Crystal  Case  Functional  Result
centrosymmetric orthorhombic (Pbcn) Hf₀.₅Zr₀.₅O₂ with Sn dopants on 37.5% of the metal sites  stress-free, one quasi-random Sn12Hf10Zr10O64 cell  r2SCAN+rVV10  average Bader charge of Sn 2.61 e; average Bader charge of Hf 2.74 e; average Bader charge of Zr 2.71 e; average Bader charge of O -1.34 e
centrosymmetric orthorhombic (Pbcn) Hf₀.₅Zr₀.₅O₂ with Sn dopants on 6.25% of the metal sites  stress-free, one quasi-random Hf15Zr15Sn2O64 cell  r2SCAN+rVV10  average Bader charge of Sn 2.62 e; average Bader charge of Hf 2.74 e; average Bader charge of Zr 2.71 e; average Bader charge of O -1.36 e
HfO₂:Sn (Pca2₁, Sn on 6.25% of cation sites)  (111) film at -2% biaxial strain, one quasi-random Hf30Sn2O64 cell  r2SCAN+rVV10  average Bader charge of Sn 2.62 e; average Bader charge of Hf 2.73 e; average Bader charge of O -1.36 e
monoclinic (P21/c) ZrO2 with Sn on 3.12% of the cation sites and uncompensated vacancies on 3.12% of the O sites  stress-free, one quasi-random Zr31SnO62 cell  r2SCAN+rVV10  average Bader charge of Sn 0.44 e; average Bader charge of Zr 2.67 e; average Bader charge of O -1.34 e
Sn-doped monoclinic Hf₀.₅Zr₀.₅O₂ (P21/c) with 6.25% of cation sites substituted  clamped to the polar phase's (001) plane at -2% biaxial strain, in its own lowest orientation, one quasi-random Hf15Zr15Sn2O64 cell  r2SCAN+rVV10  average Bader charge of Sn 2.62 e; average Bader charge of Hf 2.71 e; average Bader charge of Zr 2.68 e; average Bader charge of O -1.35 e
non-polar orthorhombic (Pbcn) HfO2 with Sn on 3.12% of the cation sites  stress-free, one quasi-random Hf31SnO64 cell  r2SCAN+rVV10  average Bader charge of Sn 2.62 e; average Bader charge of Hf 2.74 e; average Bader charge of O -1.37 e
monoclinic P21/c phase of Hf₀.₅Zr₀.₅O₂ with 6.25 cat.% Sn and an uncompensated O-vacancy site fraction of 1.56%  stress-free, one quasi-random Hf15Zr15Sn2O63 cell  r2SCAN+rVV10  average Bader charge of Sn 2.04 e; average Bader charge of Hf 2.72 e; average Bader charge of Zr 2.68 e; average Bader charge of O -1.35 e
monoclinic P21/c phase of HfO₂ with 3.12 cat.% Sn and an uncompensated O-vacancy site fraction of 3.12%  stress-free, one quasi-random Hf31SnO62 cell  r2SCAN+rVV10  average Bader charge of Sn 0.42 e; average Bader charge of Hf 2.71 e; average Bader charge of O -1.36 e
Pbca ZrO₂ doped with 6.25% Sn on the cation sublattice plus 3.12% uncompensated vacancies on the O sublattice  stress-free, one quasi-random Zr30Sn2O62 cell  r2SCAN+rVV10  average Bader charge of Sn 1.46 e; average Bader charge of Zr 2.68 e; average Bader charge of O -1.34 e
non-polar orthorhombic (Pbcn) ZrO2 with Sn on 18.8% of the cation sites  stress-free, one quasi-random Zr26Sn6O64 cell  r2SCAN+rVV10  average Bader charge of Sn 2.61 e; average Bader charge of Zr 2.70 e; average Bader charge of O -1.34 e
Pbca HfO₂ doped with 6.25% Sn on the cation sublattice plus 1.56% uncompensated vacancies on the O sublattice  stress-free, one quasi-random Hf30Sn2O63 cell  r2SCAN+rVV10  average Bader charge of Sn 2.04 e; average Bader charge of Hf 2.73 e; average Bader charge of O -1.36 e